Calculated properties

- W at a Ni site of the [001] Σ5 (310) symmetric tilt grain boundary in C1 (CaF2-type) NiSi2, solute on the Ni site 2.3 Å away from the interface plane, boundary area of 0.92 nm² per solute atom: r2SCAN (remark: not checked against measurements) segregation energy from a substitutional site in bulk NiSi2 (negative if bound) 0.38 eV
- Cl_Ni at the Si-terminated NiSi2(111)/Ta-terminated WC-type TaN(0001) coincidence interface, substitutional at the Ni site under greatest compression, 0.88 nm² per solute, 7:12 supercell matching, rotation 10.9°, in-plane strain in TaN of -1% and -1%: r2SCAN (remark: not checked against measurements; an idealized interface, with no sites tried inside the TaN) segregation energy from a substitutional site in bulk NiSi2 (negative if bound) -1.03 eV